Computed values

crystal & space group & case & method & remark & result \\
\hline
monoclinic Ni$_2$BC & C2/m, #12 & 2 + 2 superlattice & RPA@r²SCAN & - & formation energy 0.21 eV per atom \\
monoclinic RhIrTi & P2/m, #10 & 1 + 1 superlattice & r²SCAN & - & formation energy -0.77 eV per atom \\
tetragonal Ag$_2$Cs$_3$I & P4/mmm, #123 & - & MACE-MPA-0 (machine-learned potential) & - & formation energy -0.51 eV per atom \\
tetragonal Zn$_2$Rh$_2$Ir$_2$TiTa & P$\bar{4}$m2, #115 & 2 + 2 superlattice & r²SCAN & - & density 13.69 g/cm³; mean distance to the nearest neighbour 2.650 Å; lattice constant a 4.185 Å; lattice constant c 13.16 Å; mean distance from Ta to its 12 nearest neighbours 2.774 Å; mean distance from Ti to its 12 nearest neighbours 2.747 Å \\
cubic Cr$_4$TiHf & F$\bar{4}$3m, #216 & 1 + 1 superlattice & MS-B86bl & - & volume 13.8 Å³ per atom \\
Sn2SeS & Pm & 1 + 1 superlattice & r²SCAN+rVV10 & - & density 5.638 g/cm³; mean distance to the nearest neighbour 2.673 Å; lattice constant a 4.356 Å; lattice constant b 4.091 Å; lattice constant c 6.079 Å; β of the conventional cell 108.7 ° \\
BaSrPb4 & P2/m & 1 + 1 superlattice & LDA & - & shear modulus (Hill average) 18.08 GPa; Young's modulus (Hill average) 46.72 GPa; Poisson's ratio (Hill average) 0.292; longitudinal speed of sound in a polycrystal 2.674 km/s; transverse speed of sound in a polycrystal 1.449 km/s; elastic Debye temperature 148.8 K \\
monoclinic Bi$_2$Sn$_4$RbCs$_3$Sb$_2$ & Cm, #8 & 1 + 1 superlattice & r²SCAN & doubtful: the gap is so narrow that the bands may be inverted & hole mass (harmonic mean over directions) 0.225 m_e \\
CrSCl & - & sheet, two layers, parallel, Cl over Cl & LDA & doubtful & electron affinity 5.65 eV \\
monoclinic Al$_3$ZrHf & C2, #5 & 4 + 4 superlattice & BEEF-vdW & - & density of states within about 0.4 eV of the Fermi level 0.549 states/eV per atom \\
tetragonal GaAlIr$_2$Fe$_2$Ti$_2$ & P$\bar{4}$m2, #115 & 1 + 1 superlattice & GGA-PBEsol & - & formation energy -0.75 eV per atom \\
monoclinic AlLaTe$_2$ & Pm, #6 & - & GGA-PBEsol & - & bulk modulus 55 GPa \\
rutile-type ZrO2 & P42/mnm & - & r²SCAN & - & hole mass (harmonic mean over directions) 1.940 m_e \\
monoclinic VCaSrO$_3$ & P2/c, #13 & 2 + 2 superlattice & r²SCAN+D3(BJ) & not the ground state & largest spin moment on one atom 2.380 μB \\
monoclinic GaInAg$_2$O$_4$ & P2/m, #10 & 1 + 1 superlattice & WC & doubtful: it includes the strain energy of another functional's geometry & formation energy -1.17 eV per atom \\
SnZnS2 & - & sheet, two layers, parallel, S over S & r²SCAN+rVV10 & - & lattice constant a 3.789 Å; mean distance to the nearest neighbour 2.429 Å; height between the outermost atoms 12.37 Å; spacing of the two layers' centres 7.789 Å \\